compound	theory	work per unit area to separate the interface into two free surfaces [J/m^2]	shortest nearest-neighbour distance across the interface [Å]	interface dipole Δ [eV]
Fm-3m MnS(100) on P-1 HfZrO4(001) [baddeleyite (001)]	r²SCAN+rVV10	1.57	2.02	-0.201